Simulation summary

Compound & Symmetry & Case & Functional & Result \\
\hline
Al3NP2 & P3m1 & - & rSCAN & volume 16.9 Å³/atom \\
Hg$_{2}$Zn$_{4}$Se$_{3}$Te$_{3}$ & P3m1 & +6.75% [11$\bar{2}$0]/[0001] shear strain & DFT (r2SCAN) & energy relative to the unstrained cell 6.669 meV/atom; shear stress 1.143 GPa \\
InGa$_{2}$AlSe$_{6}$ & Cm & - & DFT (PBE) & calculated smallest direct gap 0.457 eV \\
Ba$_{2}$SrTi$_{3}$O$_{9}$ & P4/mmm & ε_[100] = -3%, uniaxial & DFT (PBEsol) & energy relative to the unstrained cell 10.71 meV/atom; uniaxial stress, positive in tension -9.437 GPa \\